First-principles data

crystal; space group; method; mean atomic volume [Å³/atom]
Au4 Br1 Rb7; Cm, No. 8; r2SCAN; 45